crystal & symmetry & system & theory & remark & result & lab value \\
\hline
ordered MnSi0.5Ge0.5 & P21 & +0.8% biaxial strain in the (001) plane & DFT (PBEsol) & - & N(E) within ~0.2 eV of E_F 0.698 states/eV per atom; spin polarization near the Fermi level -41.53 %; maximum spin magnetic moment on a single atom 1.109 Bohr magnetons; energy relative to the unstrained structure 2.021 meV atom⁻¹; mean in-plane normal stress in the tension-positive convention 3.347 GPa & - \\
AgCo2Sn4 & R-3m & - & DFT (PBEsol) & doubtful & N(E) within ~0.2 eV of E_F 0.548 states/eV per atom & - \\
Ta7In & Cmmm & - & r2SCAN meta-GGA & - & N(E) within ~0.2 eV of E_F 0.752 states/eV per atom & - \\
Ba3GeAlSn2 & Imm2 & -4.5% uniaxial strain along [100], other dimensions held & r2SCAN meta-GGA & - & N(E) within ~0.2 eV of E_F 0.490 states/eV per atom; energy relative to the unstrained structure 17.04 meV atom⁻¹; stress along the uniaxial loading direction (positive for tension) -3.615 GPa & - \\
LuAgSi & P-62m & +2.25% shear strain between [1-100] and [11-20] & r2SCAN meta-GGA & - & N(E) within ~0.2 eV of E_F 0.128 states/eV per atom; energy relative to the unstrained structure 1.858 meV atom⁻¹; shear stress τ 1.408 GPa & - \\
ScTiNi & P-62m & - & BEEF-vdW & - & N(E) within ~0.2 eV of E_F 0.799 states/eV per atom & - \\
Sc4W3S & Cmmm & - & HSE06 hybrid DFT & - & N(E) within ~0.2 eV of E_F 0.454 states/eV per atom & - \\
Ta7Co & I4/mmm & - & PBEsol+SOC & - & N(E) within ~0.2 eV of E_F 0.853 states/eV per atom; maximum spin magnetic moment on a single atom 0.629 Bohr magnetons; maximum magnitude of the site-projected orbital moment 0.059 Bohr magnetons & - \\
HfFePd6 & P4/mmm & - & WC & - & N(E) within ~0.2 eV of E_F 0.478 states/eV per atom; spin polarization near the Fermi level -14.91 %; maximum spin magnetic moment on a single atom 3.406 Bohr magnetons & - \\
Nb2RuCo3 & R-3m & -1.5% biaxial strain in the (0001) plane & SCAN & - & N(E) within ~0.2 eV of E_F 1.393 states/eV per atom & - \\
LaPd4Zn & P-6m2 & - & DFT (PBEsol) & - & N(E) within ~0.2 eV of E_F 0.435 states/eV per atom; E − E(Cmmm) 71.86 meV atom⁻¹ & - \\
CoMn & Pnma & - & HSE06 hybrid DFT & - & N(E) within ~0.2 eV of E_F 0.617 states/eV per atom & - \\
Y2Ag5Si2 & P4/mmm & on the lattice of Y2Pd5Si2 & DFT (PBEsol) & - & N(E) within ~0.2 eV of E_F 0.491 states/eV per atom & - \\
1T-Nb2CS2 & - & - & BEEF-vdW & - & N(E) within ~0.2 eV of E_F 0.308 states/eV per atom & - \\
YNi4Cd & F-43m & +1% biaxial strain in the (001) plane, other dimensions held & r2SCAN meta-GGA & - & N(E) within ~0.2 eV of E_F 0.683 states/eV per atom; energy relative to the unstrained structure 2.632 meV atom⁻¹; mean in-plane normal stress in the tension-positive convention 3.184 GPa & - \\
Heusler MnCo2Si & Fm-3m & +1.6% biaxial strain in the (001) plane & SCAN & - & N(E) within ~0.2 eV of E_F 0.285 states/eV per atom; mean Fermi velocity ⟨v_F⟩ 5.508 10⁵ m/s; spin polarization near the Fermi level 99.13 %; maximum spin magnetic moment on a single atom 3.136 Bohr magnetons & unstrained MnCo2Si (L21, Fm-3m): ordered moment = 3.6 μB (for Mn) \\
CrWP8 & C2 & - & MS-PBEl & - & N(E) within ~0.2 eV of E_F 0.116 states/eV per atom & - \\
Mg3Sc4Al & P4/mmm & - & MS-B86bl & - & N(E) within ~0.2 eV of E_F 0.860 states/eV per atom & - \\
BaLa2O2 & I4/mmm & +3% biaxial strain in the (110) plane, other dimensions held & r2SCAN meta-GGA & doubtful: the average over energy may be far from the value at the Fermi level itself, and can even change the other way & N(E) within ~0.2 eV of E_F 0.881 states/eV per atom & - \\
TaIr3Al2 & P4/mmm & at 10 GPa & r2SCAN meta-GGA & - & N(E) within ~0.2 eV of E_F 0.245 states/eV per atom & - \\
Pt3Se4 & C2/m & - & r²SCAN+rVV10 & - & N(E) within ~0.2 eV of E_F 0.393 states/eV per atom & - \\
V2MoNi & P4/mmm & at 1.5 GPa & r2SCAN meta-GGA & - & N(E) within ~0.2 eV of E_F 1.230 states/eV per atom & - \\
MoPt2-type VPt2 & Immm & - & DFT (PBEsol) & - & N(E) within ~0.2 eV of E_F 0.682 states/eV per atom; mean Fermi velocity ⟨v_F⟩ 4.666 10⁵ m/s; G_VRH 133.7 GPa; aggregate Young's modulus Y (VRH) 345.9 GPa; Hill-averaged Poisson ratio 0.293; polycrystalline P-wave velocity 5.151 km/s & - \\
Ru3CoNiAl5 & P4mm & at 8 GPa & r2SCAN meta-GGA & - & N(E) within ~0.2 eV of E_F 0.490 states/eV per atom & - \\
BaRuSbO6 & P312 & - & AM05 & - & N(E) within ~0.2 eV of E_F 0.311 states/eV per atom; spin polarization near the Fermi level 66.63 %; maximum spin magnetic moment on a single atom 1.738 Bohr magnetons & - \\
Ag4CaBi2 & C2/m & - & r2SCAN meta-GGA & - & N(E) within ~0.2 eV of E_F 0.153 states/eV per atom & - \\
WRh4Al3 & I4/mmm & - & WC & - & N(E) within ~0.2 eV of E_F 0.876 states/eV per atom & - \\
PdGe & Cmcm & on the lattice of PdSb & r2SCAN meta-GGA & - & N(E) within ~0.2 eV of E_F 0.629 states/eV per atom; mean Fermi velocity ⟨v_F⟩ 6.283 10⁵ m/s; G_VRH 20.22 GPa; aggregate Young's modulus Y (VRH) 51.67 GPa; Hill-averaged Poisson ratio 0.278; polycrystalline P-wave velocity 3.020 km/s & - \\
Zr2Ti2CN3 & R3m & - & WC & - & N(E) within ~0.2 eV of E_F 0.353 states/eV per atom & - \\
Mn2Pd2Ni3 & C2/m & - & vdW-DF & - & N(E) within ~0.2 eV of E_F 0.844 states/eV per atom; spin polarization near the Fermi level -40.14 %; maximum spin magnetic moment on a single atom 3.648 Bohr magnetons & - \\
Zr6SiAs2 & P-62m & - & HSE06 hybrid DFT & - & N(E) within ~0.2 eV of E_F 0.243 states/eV per atom & - \\
BaAg2ZnSn & Imm2 & - & r²SCAN+SOC & - & N(E) within ~0.2 eV of E_F 0.327 states/eV per atom & - \\